Calculated properties

With HSE06 hybrid DFT, we obtain for a W-for-Ga substitution in InGaZnO<sub>4</sub> [#10] (Ga and Zn ordered in rows, charge +1, spin 1, about Cs symmetry, nucleus: Zn with 4 O at 1.95 to 2.03 Å, 3.24 Å from the atom with the most spin, mean of 2 alike) (remark: the sign means little, as η is near 1) a quadrupole coupling eQVzz/h of ⁶⁷Zn of 8.68 MHz and a field-gradient asymmetry η of 0.97.
With HSE06 hybrid DFT, we obtain for a V_O defect in the vicinity of the interface between a-Al<sub>2</sub>O<sub>3</sub> and the (11-20) surface of ZnO (3.9-Å depth into ZnO relative to interface 2, bonded to 4 Zn atoms) (remark: one site in one model) a net spin moment (charge state +1) of 1 μB, a shortest distance across the vacancy, Zn-Zn (charge state +1) of 3.27 Å and a largest Hirshfeld spin of one atom, on Zn (charge state +1) of 0.18 μB.
With DD-PBE0 on HSE06 geometries, we obtain for the H–Ti complex (H<sub>i</sub>–Ti<sub>Mg</sub>) in MgO (charge 0, spin 1/2, about Cs symmetry, nucleus: Ti with 1 H at 1.62 Å and 6 O at 2.15 to 2.18 Å, part of the defect and with the most spin) (remark: transition-metal guests' couplings missed their lab check; the orbital term is left out, and may be large) an axial ⁴⁷Ti hyperfine coupling b (A∥ = a + 2b) of 16.7 MHz.
Calculations on In on Sn's site next to N on O's site in rutile SnO2 [P42/mnm] (charge +3, spin 1/2, about C1 symmetry, nucleus: Sn with 6 O at 2.00 to 2.24 Å, 3.16 Å from the atom with the most spin) with HSE06 hybrid DFT (remark: the isotropic part lacks core polarization) yield an isotropic ¹¹⁹Sn hyperfine coupling a of -195 MHz and an axial ¹¹⁹Sn hyperfine coupling b (A∥ = a + 2b) of -16.8 MHz.
Calculations on substitutional Li in diamond (C) (+1 charge state, spin-1, near-C_3v symmetry) with DD-PBE0 on HSE06 geometries (remark: may be spin-contaminated) yield a net spin on all the C atoms of 1.79 electrons and a net spin on all the Li atoms of 0.21 electrons.
With rev-vdW-DF2, we obtain for the band of the antisymmetric N-C stretch of CH3 bonded to N (mixed with the rock of CH3 bonded to N; the lower in wavenumber of 2 such; one mode per cell) at the reacting site after the step O-HfCl3* + Me2NNH2 → O-HfCl2(NHNMe2)* + HCl (earlier: HfCl4 binds at O-H and loses Cl as HCl) on α-cristobalite SiO2(101) with 4.9 single silanols per nm² (1.6 nm² cell) (remark: not checked against measurements; the product may have lower forms) an infrared intensity (per cell, field normal to the surface) of 4.5 km/mol.
With rev-vdW-DF2, we obtain for the reaction AlH(N(CH3)3)* → AlH* + N(CH3)3* on Al-terminated D023-ZrAl3(110) (remark: this method puts whole depositions too far uphill) a reaction energy (each species adsorbed separately) of -0.08 eV.
Calculations on the etch step (*Si)(*SiH)2SiCl + HF(g) → (*Si)(*SiH)SiClF + *SiH2 (HF breaking the Si-Si chain bond) on Si(110) surface with each topmost Si atom bonded to one H atom (1.25 nm² surface cell) with HSE06-D3(BJ)//r²SCAN+rVV10 (remark: not checked against measurements) yield an adsorption energy before reaction (negative if bound) of -0.21 eV and a reaction energy (from the separated reactants to the product) of 0.35 eV.